{"compound": "cubic In2O3", "system": "Hf_{In}–V_{In}, charge -1, spin 1/2, on the In site with 6 O at a mean 2.18 Å and the In site with 6 O at a mean 2.19 Å, about C1 symmetry, nucleus: In with 6 O at 2.06 to 2.30 Å, 2.3 Å from the atom with the most spin", "method": "PBEsol on HSE06 geometries", "remark": "this charge is never the stable one", "quadrupolar coupling constant C_Q of ¹¹⁵In [MHz]": 100, "Voronoi spin population of the atom [electrons]": -0.005}